We ran PBE0-D3(BJ) on the gas-phase reaction EtCpH → cyclo[C(CH2)CH2CHCHCH] + CH3 (EtCpH: 1-ethylcyclopentadiene) and found that its ΔH_298K of reaction is 278.5 kJ/mol and its entropy change of the reaction at 298 K and 1 bar is 165 J/(mol K).
When the reaction CH3CH2CH2CH2* → CH3CH2CH2CH* + H* on Mo(110) is calculated with harmonic transition-state theory on RPBE//rev-vdW-DF2, the log₁₀ of the forward rate constant k_f (s⁻¹) at 200 °C is 8.0, the log₁₀ of the forward rate constant k_f (s⁻¹) at 300 °C is 9.0, the log₁₀ of the forward rate constant k_f (s⁻¹) at 400 °C is 9.7 and the log10 of the reverse rate constant in s⁻¹ at 300 °C, per site at unit coverages is 5.5.
When LiPt [P6̄m2, #187] (r2SCAN structure) is calculated with LAK + Boltzmann transport with a constant mean free path (remark: not checked against measurements), the transverse orbital magnetoresistance Δρ/ρ at Bλ = 100 T nm (averaged over three axes) is 0.41 %, the transverse orbital magnetoresistance Δρ/ρ at Bλ = 1000 T nm (averaged over three axes) is 15 %, the longitudinal Lorentz-force magnetoresistance Δρ/ρ_0 (three-axis mean, B × mean free path = 100 T nm) is 0.010 % and the longitudinal Lorentz-force magnetoresistance Δρ/ρ_0 (three-axis mean, B × mean free path = 1000 T nm) is 0.34 %.
When the reaction HfCl4 → HfCl3* + Cl* at a full inhibitor layer of bis(dimethylamino)dimethylsilane (bound by SiMe2(NMe2)2 → SiC4H12N* + C2H6N*; 1.3 per nm²), less one molecule per cell, on pristine C54-TiSi₂(001) (1.57 nm² cell, gas at 10 Pa) is calculated with transition-state theory on rev-vdW-DF2//r2SCAN+rVV10 (remark: not checked against measurements; its electronic state is in doubt; no saddle was found; the products lie above the transition state; the slab has a lower form; with estimated vibrations), the log10 of the one-way (forward) rate per site in s⁻¹ at 250 °C, with no reverse reaction is 4.1.
When gaseous RuF3 (10 Pa in 100 Pa of N2) is calculated with unimolecular rate theory on ωB97M(2)//PBE0-D3(BJ) (remark: the same calculation in ωB97M-V missed its lab check on main-group rates; spin-orbit coupling is treated only roughly), the log10(k_max / s⁻¹) for total one-step unimolecular decomposition at 100 °C, with k_max an upper bound is -30.3, the log10(k_max / s⁻¹) for total one-step unimolecular decomposition at 200 °C, with k_max an upper bound is -21.4, the log10(k_max / s⁻¹) for total one-step unimolecular decomposition at 300 °C, with k_max an upper bound is -15.6 and the log10(k_max / s⁻¹) for total one-step unimolecular decomposition at 400 °C, with k_max an upper bound is -11.6.
When Ru adatom on Ru(0001), 1.5% biaxial compression is calculated with RPBE (remark: not checked against measurements; functionals disagree on its spin), the ΔE_hop, easy direction is 0.454 eV.
When gaseous Hf(OSi(OSiH3)3)(CH3)2Cp is calculated with ωB97X-D3(BJ), the permanent dipole moment is 1.99 D.
When an H atom (of a hydroxyl; nearest O at 0.976 and 2.18 Å; its O has Zn at 2.02 Å (which has 5 O), Zn at 2.08 Å (4 O), In at 2.41 Å (3 O)) at interstitial H (charge -1; as a hydroxyl; nearest metals Zn at 2.4 Å, Zn at 2.4 Å, In at 2.6 Å, Zn at 2.7 Å and Zn at 2.7 Å) in amorphous phase of In-Ga-Zn-O with 1:3:6 cation stoichiometry is calculated with LAK on r2SCAN geometries (remark: such values missed their lab check, which had only other elements; a learned potential made the glass; metals trap two of the electrons, and in HSE06 such forms are almost never as stable as charge +1), the ²H quadrupole coupling constant C_Q is 0.267 MHz and the electric-field-gradient (EFG) asymmetry η is 0.03.
We ran ωB97M-V//ωB97X-D3(BJ) on the gas-phase dissociative ionization e⁻ + AsH2(tBu) → AsH(tBu)⁺ (rearranged) + H + 2 e⁻ (remark: not checked against measurements) and found that its minimum energy thermochemically required for the reaction at 0 K is 10.73 eV.
We ran scalar-relativistic ωB97M-V on an isolated neutral Nb–Ru atom pair (lowest electronic state found, relative to the separate atoms) (remark: not checked against measurements) and found that its E_int at R = 0.3 Å is 10707.8 eV, its E_int at R = 0.35 Å is 7302.5 eV, its E_int at R = 0.4 Å is 5154.3 eV, its E_int at R = 0.45 Å is 3615.1 eV, its E_int at R = 0.5 Å is 2610.7 eV and its E_int at R = 0.6 Å is 1474.2 eV.
We ran r2SCAN + harmonic transition-state theory on host-network oxygen near the interface of a-InGa₃Zn₂O₈ covered by a-HfO₂ (0.2 Å into the amorphous HfO2 from interface 1, total charge +1, reaction: O-H → H on another O, sought towards the channel's middle) (remark: one path at one site in one model; only H's modes are counted; no tunnelling; not checked against measurements) and found that its forward kinetic isotope effect, k_H/k_D, at 125 °C is 3.5 and its forward kinetic isotope effect, k_H/k_D, at 400 °C is 2.2.
We ran LAK on r2SCAN geometries on an O atom (bonded to 2 In, 1 Ga and 1 Zn; 2.63 Å from the defect) at an O vacancy (charge 0; the missing O was bonded to 2 In and 2 Ga; nearest metals In at 1.6 Å, Ga at 2.0 Å, Ga at 2.4 Å, In at 2.6 Å and Zn at 2.9 Å) in non-crystalline InGaZnO₄ (remark: such values missed their lab check; a learned potential made the glass; the sign means little, as η is near 1) and found that its ¹⁷O quadrupole coupling C_Q (eQV_zz/h) is -3.28 MHz.
When the reaction O-H* + PH3 → O-PH2* + H2 on a-Al₂O₃ with an OH site density of 7.2 sites/nm² (1.11 nm² cell) is calculated with optB88-vdW//r2SCAN+rVV10 (remark: r2SCAN+rVV10 missed its lab check on barriers; one patch of a glass that a learned potential made; other bonds change too; the slab has a lower form), the energy of the transition state with respect to the separated reactants is 1.88 eV.
We ran r²SCAN on a Si vacancy near the interface of SiO2 on 4H-SiC(11-20) (3.8 Å into the 4H-SiC from interface 2, at a site bonded to 4 C) (remark: one site in one model; the defect moves or rebonds away from this site; the same calculation in HSE06 missed its lab check) and found that its effective correlation energy U for defect charge q = +1 is 0.76 eV, its effective correlation energy U for defect charge q = 0 is -0.44 eV and its effective correlation energy U for defect charge q = -1 is 0.71 eV.
We ran ωB97M-V//ωB97X-D3(BJ) on the gas-phase dissociation TiF3Cl → TiF3 + Cl (remark: not checked against measurements) and found that its ΔE_diss(0 K) is 3.90 eV.
When an O atom (bonded to 2 In and 1 Ga at 1.89 to 2.15 Å) in a-In-Ga-O (cation ratio In:Ga = 1:2) (defect-free, quenched sample 1) is calculated with LAK on r2SCAN geometries (remark: such values missed their lab check; a learned potential made the glass), the ¹⁷O quadrupole coupling C_Q (eQV_zz/h) is 4.50 MHz.
We ran PBEsol on the Mo impurity on the (111) surface of Cu (copper) [Fm3̄m, #225] (unreconstructed, with the B step (close-packed, with a triangular microfacet), on the vicinal (332) surface with terraces 11.7 Å wide, one Mo per 7.6 Å of step, with Mo as an adatom on the terrace, in an fcc hollow) (remark: not checked against measurements; on a coarse k-mesh) and found that its energy relative to the most stable adatom site on the terrace is 0.03 eV.
We ran r2SCAN + SOC + Boltzmann transport with a constant mean free path on LaRuSi [P4/nmm, #129] (r2SCAN structure) (remark: not checked against measurements) and found that its transverse orbital magnetoresistance Δρ/ρ at Bλ = 100 T nm (averaged over three axes) is 0.76 %, its transverse orbital magnetoresistance Δρ/ρ at Bλ = 1000 T nm (averaged over three axes) is 29 %, its longitudinal Lorentz-force magnetoresistance Δρ/ρ_0 (three-axis mean, B × mean free path = 100 T nm) is 0.38 % and its longitudinal Lorentz-force magnetoresistance Δρ/ρ_0 (three-axis mean, B × mean free path = 1000 T nm) is 10 %.
We ran r²SCAN on a vacancy of Se next to a vacancy of Se in 2H-WSe2 [P63/mmc] (2H polytype, at the measured lattice, charge 0) (remark: such values missed their lab check, which had only other elements) and found that its initial-state chemical shift of the W 4f binding energy with respect to the defect-free host, averaged over 3 atoms located 1.6 Å from the center of the defect is 0.02 eV, its initial-state chemical shift of the Se 3d binding energy with respect to the defect-free host, averaged over 2 atoms located 3.5 Å from the center of the defect is 0.11 eV, its initial-state chemical shift of the Se 3d binding energy with respect to the defect-free host, averaged over 10 atoms located 3.6 Å from the center of the defect is 0.11 eV and its Se 3d E_B(defective) − E_B(pristine) in the initial-state picture for an atom 5.2 Å from the defect centre is -0.02 eV.
We ran r2SCAN-D4//PBE0-D3(BJ) on the gas-phase reaction CH3CH(OH)CH2NCH2 → CH3CHCHNCH2 + H2O (remark: the same calculation in ωB97M-V missed its lab check on main-group barriers) and found that its activation enthalpy ΔH‡ at 298 K, one step is 231.9 kJ/mol.
When Pt on Ga's site in wurtzite GaN [P63mc] (net spin 2 μB at charge -1 and 1 μB at charge -2) is calculated with DD-r2SCAN, the mass-weighted structural difference ΔQ = (Σ m_i ΔR_i²)^½ between charge states -1 and -2 is 5.10 amu^½ Å and the largest single-atom relaxation between charge states -1 and -2 is 0.35 Å.
When an isolated neutral B–Cr atom pair (lowest electronic state found, head-on collision, by centre-of-mass energy) is calculated with scalar-relativistic r2SCAN (remark: not checked against measurements), the apsis of the collision at 1 eV is 1.409 Å, the apsis of the collision at 3 eV is 1.292 Å, the apsis of the collision at 10 eV is 1.098 Å, the apsis of the collision at 30 eV is 0.899 Å, the apsis of the collision at 100 eV is 0.688 Å and the apsis of the collision at 300 eV is 0.4976 Å.
When ZnO (P63mc) with Sb on 2.08% of the Zn sites (8.8×10²⁰ cm⁻³) (periodic array of neutral dopants, at the undoped r2SCAN lattice, site symmetry 3m) is calculated with r²SCAN (remark: not checked against measurements; another form is close in energy, and other methods may prefer it), the SOC correction to E_F − E_C in a rigid-band model of the pristine host at equal electron density is 0.000 eV.
When wet-chemical scission of the yttrium silicate model compound Y(OH)₂(H₂O)–OSi(OH)₃ at its Y–O linkage by HF combined with H₃O⁺ in aqueous medium (3 further explicit waters, etchant at 1 mol/L, its parts already together, a path on which the metal first binds the new group) is calculated with r2SCAN-D4/SMD//B3LYP-D4 (remark: this method missed its lab check; the change with temperature is unreliable; the metal has fewer neighbors than in many solids, so may react far more easily than its film; the metal may hold too few waters; ωB97M-V's barriers on metals are below measured ones; forms with a further bridge, which can be much lower, were left out), the log₁₀(k_TST/s⁻¹) per bond (80 °C, [preassociated etchant] = 1 M) is 5.8.
When interstitial F at the Σ11 (113)[11̄0] STGB in CaF2-type NiSi₂ (most stable interstitial site, one solute atom per 0.72 nm²) is calculated with r²SCAN (remark: not checked against measurements), the E_seg relative to a bulk NiSi₂ interstitial site (negative = bound) is -2.24 eV.
We ran r²SCAN on an O atom (bonded to 1 In, 1 Ga and 2 Zn; to 2 In and 1 Ga without the defect; 3.41 Å from the defect) at interstitial H (charge -1; as a hydroxyl; nearest metals In at 2.5 Å, In at 2.6 Å, In at 2.6 Å, In at 2.7 Å and Zn at 3.4 Å) in amorphous phase of In-Ga-Zn-O with 5:1:3 cation stoichiometry (remark: not checked against measurements; a learned potential made the glass; it may ionize in a larger cell; metals trap two of the electrons, and in HSE06 such forms are almost never as stable as charge +1; includes a lasting rearrangement of the glass; without the cell's charged background, about 0.2 eV higher per unit of positive charge; with the core hole its sign may differ) and found that its initial-state ΔBE(O 1s) vs. the O mean in the defect-free film is -0.54 eV and its defect-induced initial-state shift in the O 1s binding energy of the same atom is -0.34 eV.
When the reaction cyclo[CCHCHCHCHCH]* → cyclo[CCCHCHCHCH]* + H* on Mo/N-terminated β-Mo2N(001) is calculated with r2SCAN+rVV10//rev-vdW-DF2 (remark: not checked against measurements), the energy of reaction with all species adsorbed separately is -0.04 eV.
We ran r2SCAN+rVV10//rev-vdW-DF2 on the reaction SiClCH3* → CH3* + SiCl* on Si-terminated PtSi(011) (axes b < a < c) (remark: not checked against measurements) and found that its energy of reaction with all species adsorbed separately is -0.62 eV.
We ran r2SCAN+rVV10 on wurtzite-type AlN with magnesium substituted on 25% and tantalum on 12.5% of the cation sites ((0001) film at +2% biaxial strain, one quasi-random Al30Mg12Ta6N48 cell) (remark: this method missed its lab check) and found that its ε_∞,⊥ is 4.79 and its high-frequency dielectric constant parallel to the c axis is 5.16.
When an isolated pair of neutral C and Ge atoms (lowest electronic state found, spin-unrestricted) is calculated with scalar-relativistic r2SCAN, the twice the total spin projection (2S_z) at 0.125 Å is 0.00, the twice the total spin projection (2S_z) at 0.15 Å is 0.00, the twice the total spin projection (2S_z) at 0.2 Å is 0.00, the twice the total spin projection (2S_z) at 0.25 Å is 0.00, the twice the total spin projection (2S_z) at 0.3 Å is 0.00 and the twice the total spin projection (2S_z) at 0.35 Å is 0.00.
We ran rev-vdW-DF2 on interstitial Cu inside the layer of free-standing monolayer InSe and found that its q at E_F = E_VBM + E_g/2 is 1 e.
We ran RPBE on rescaled r2SCAN geometries on H in an interstitial position in Ta₂C (ditantalum carbide) [P3̄m1, #164] (most stable site, H taken from H2 gas) (remark: not checked against measurements) and found that its solution energy E_sol excluding zero-point energy is -0.11 eV and its dissolution energy with r2SCAN zero-point correction is 0.01 eV.